Simulation summary

Task: estimate the harmonic transition-state theory on r2SCAN+rVV10//rev-vdW-DF2 result for the reaction Ti(Cp)* → Ti* + (Cp)* on Al-terminated Al3Ti(110) (remark: the same calculation in rev-vdW-DF2 missed its lab check on barriers).
Answer: decadic logarithm of the forward rate coefficient in s⁻¹ at 200 °C -14.3, decadic logarithm of the forward rate coefficient in s⁻¹ at 300 °C -9.5, decadic logarithm of the forward rate coefficient in s⁻¹ at 400 °C -6.2 and log10(k_rev/s⁻¹) at 300 °C, per site at unit coverages 9.2